Computed values

r2SCAN run on Au6Mg5Cu3 (Amm2) finished: average bond length from Cu to its 10 closest atoms = 2.792 Å
HSE06 run on K2AuAsS4 (P2_1/m), neutral sulfur antisite on the gold site (S_Au), 32-atom simulation cell, with respect to the elemental phases (remark: doubtful: it includes the strain energy of another functional's geometry) finished: formation energy = 1.38 eV
r2SCAN run on Al2TiO5 (Cmc21), Zn substituting for Al (site 1 of 2), 1 in 12 finished: net spin magnetic moment per cell = 1 Bohr magnetons, largest atomic spin magnetic moment = 0.224 Bohr magnetons
HSE06 run on InGa2As2Sb (I-4m2) finished: effective mass of electrons = 0.03 m0
r2SCAN run on Ca5Ga (P4/mmm), (110) slab, d_slab = 10.6 Å (remark: doubtful: it includes the strain energy of another functional's geometry) finished: surface energy σ = 0.54 J/m^2
r2SCAN run on NbW3 (P4_2/mmc) finished: cell parameter a = 5.120 Å, lattice constant c = 5.062 Å
PBEsol run on PbGe2F6 (C2/m) finished: hole effective mass (harmonic mean over directions) = 1.316 m0
PET-OMat-S (machine-learned potential) run on Mo12CoIr3 (Fm-3) finished: B0 = 262 GPa
PBEsol run on Rh2Ga5 (C2/c) (remark: without LO-TO splitting) finished: ω_max(Γ) = 293 cm⁻¹
optB88-vdW run on Cs2CdAsH (P21/m), (100) surface, 7.2 Å film finished: valence band maximum below the vacuum level = 1.88 eV
PBEsol run on YCu3Al2 (P6/mmm), neutral aluminum antisite on the copper site (Al_Cu), cell size N_atoms = 54 finished: DOS within ~0.4 eV of EF = 0.438 states/eV per atom
LDA run on D0a Cu3Al finished: DOS within ~0.4 eV of EF = 0.300 states/eV per atom
r2SCAN+SOC run on La5NS4 (I4/mmm), (110) slab, d_slab = 8.6 Å finished: work function Φ = 1.99 eV
PBEsol run on In7AlP4As4 (Cm) finished: calculated HOMO-LUMO gap = 0.125 eV
r2SCAN+rVV10 run on orthorhombic copper germanium selenide, copper-site ruthenium (Ru_Cu), 1-in-10 replacement finished: substitution energy E_sub = 1.83 eV
PBEsol run on Co8Ga7Ni (Cmmm), middle impurity pair (remark: doubtful: the cells may be in different spin or electronic states, so their differences needn't come from the stated change) finished: pair association energy (negative favors association) = 0.168 eV
PBEsol run on Pd14AuBi (P4/mmm), neutral palladium-site vacancy (V_Pd) (site 1 of 5), 32-atom simulation cell, with respect to the elemental phases finished: formation energy = 1.26 eV
HSE06 run on Y4Sc3InN8 (P2/m) finished: calculated max. energy gap near EF = 1.392 eV, calculated HOMO-LUMO gap = 1.392 eV
HSE06 run on KAgO2 (P2/m) (remark: doubtful: the step to a band edge, which was taken from another method's bands, may not hold here) finished: calculated VBM–CBM gap = 2.14 eV
PET-MAD-S 1.6 (machine-learned potential) run on MgYSc2Cu4 (R-3m), neutral yttrium antisite on the magnesium site (Y_Mg), 32-atom simulation cell, with respect to the elemental phases finished: formation energy = 0.07 eV
r2SCAN run on CsBr2 (I4/mmm), (110) surface, 6.9 Å film finished: calculated min. direct gap = 2.338 eV
r2SCAN+rVV10 run on thortveitite-type scandium disilicate, scandium-site germanium (Ge_Sc), 1-in-6 replacement finished: net spin magnetic moment per cell = 1 Bohr magnetons, largest atomic spin magnetic moment = 0.368 Bohr magnetons
optPBE-vdW run on Ba2Mg3In4Al (P-4m2), indium-site lead (Pb_In) (site 3 of 3), 1-in-16 replacement finished: DOS within ~0.4 eV of EF = 0.439 states/eV per atom
rMGGAC run on Rb2LiSb (Cmcm) finished: onset of the high-absorption region (α ≥ 10/μm) = 2.435 eV, R at 589 nm = 24.40 %, refractive index at 589 nm = 2.945, k at 589 nm = 0.138, refractive index at 193 nm = 1.280, k at 193 nm = 0.918
OFR2 run on Ba3Sc2ZrO9 (P-3m1), neutral native oxygen interstitial (O_i), 30-atom simulation cell, with respect to the elemental phases (remark: doubtful: it includes the strain energy of another functional's geometry) finished: formation energy = 0.50 eV
PET-MAD-S 1.6 (machine-learned potential) run on La2Pd2ZnSn (Pmc21) finished: aggregate shear-wave velocity VS = 1.469 km/s, ΘD (elastic) = 172.6 K
PBEsol+D3(BJ) run on CaMgS2 (Cmcm), (001) slab, d_slab = 8.2 Å finished: CBM depth below vacuum = 2.12 eV
r2SCAN+rVV10 run on Nb2Co2In (P4/mbm), (100) slab, d_slab = 10.5 Å finished: calculated VBM–CBM gap = 0.00 eV
r2SCAN run on B20 PdAl, palladium-site vanadium, doped with 12.5% vanadium finished: DOS within ~0.4 eV of EF = 0.296 states/eV per atom, electron spin polarization in an energy window around EF = 17.01 %, net spin magnetic moment per cell = 3.591 Bohr magnetons, largest atomic spin magnetic moment = 2.587 Bohr magnetons
PBEsol run on BaPdSeS (P2_1/m) finished: ΔHf = -1.23 eV per atom
r2SCAN run on Ga4As3Bi (P-43m), arsenic-site germanium (Ge_As), 1-in-12 replacement finished: calculated HOMO-LUMO gap = 0.000 eV
PBEsol+DMFT run on FeGa3 (iron trigallide) (P4_2/mnm), gallium-site sulfur (S_Ga) (3-fold site), 1-in-24 replacement finished: maximum dynamically screened moment of a d shell in the paramagnetic state = 0.188 Bohr magnetons, largest instantaneous d-shell magnetic moment = 1.684 Bohr magnetons